Simulation summary

Task: estimate the HISS result for ZrTa3Al2C2(11-20) surface in P3m1, #156 (7.8 Å film) (remark: doubtful: it includes the strain energy of another functional's geometry).
Answer: surface energy per unit area 2.88 J/m²

Task: estimate the HISS result for ZrTiAs2Te2(100) surface in Imm2, #44 (3.6 Å film) (remark: doubtful: it includes the strain energy of another functional's geometry).
Answer: surface energy per unit area 0.70 J/m²

Q: What does PBEsol give for Pd2Te3(11-20) surface in R-3m, #166 (8.2 Å film)?
A: The surface energy per unit area is 0.73 J/m².

Q: What does MACE-MPA-0 (machine-learned potential) give for the (010) surface of SrZnO2 in Pna21 (10.8 Å film)?
A: The surface energy per unit area is 0.66 J/m².

Task: estimate the PBEsol result for β-OsP4(001) surface in P-1, #2 (18.7 Å film).
Answer: surface energy per unit area 1.91 J/m²

Q: What does MACE-MPA-0 (machine-learned potential) give for NbMo4Cr(101) surface in P4/mmm, #123 (11.8 Å film)?
A: The surface energy per unit area is 2.96 J/m².

Q: What does LDA give for the (10-10) surface of Sc3NiGa3Ge2 in P-62m (17.2 Å film) (remark: doubtful: it includes the strain energy of another functional's geometry)?
A: The surface energy per unit area is 1.25 J/m².

Q: What does HSE06 give for Ca2ZnO3(110) surface in Cmc21, #36 (11.2 Å film) (remark: doubtful: the cells may differ in a second way, such as a distortion that only some of them made, so their differences needn't come from the stated change)?
A: The surface energy per unit area is 1.35 J/m².

Task: estimate the r2SCAN+rVV10 result for Ba4Sr2Ca3(010) surface in C2/m, #12 (9.3 Å film).
Answer: surface energy per unit area 0.43 J/m²

Q: What does AM05 give for ZrMo2SiC4(11-20) surface in P3m1, #156 (8.5 Å film) (remark: doubtful: it includes the strain energy of another functional's geometry)?
A: The surface energy per unit area is 2.19 J/m².

Q: What does PBEsol give for MgCdSSe(11-20) surface in P3m1, #156 (8.3 Å film)?
A: The surface energy per unit area is 0.42 J/m².

Task: estimate the HSE06 result for ScNbO4(110) surface in C2/m, #12 (3.7 Å film).
Answer: surface energy per unit area 0.61 J/m²

Task: estimate the MACE-MPA-0 (machine-learned potential) result for the (100) surface of Hf2TiNbN4 in I-4m2 (8.8 Å film).
Answer: surface energy per unit area 1.25 J/m²

Task: estimate the PET-OMat-S+D3(BJ) (machine-learned potential) result for the (10-10) surface of K4ZnSb2 in R-3m (8.6 Å film).
Answer: surface energy per unit area 0.35 J/m²

Q: What does MACE-MPA-0 (machine-learned potential) give for the (100) surface of stishovite (SiO2) in P42/mnm (10.5 Å film)?
A: The surface energy per unit area is 0.96 J/m².
Experiment gives SiO2 (amorphous) a mean surface energy of 0.27 J/m² (surface enthalpy).

Q: What does PBEsol give for RuSn(110) surface in Pm-3m, #221 (13.6 Å film)?
A: The surface energy per unit area is 1.19 J/m².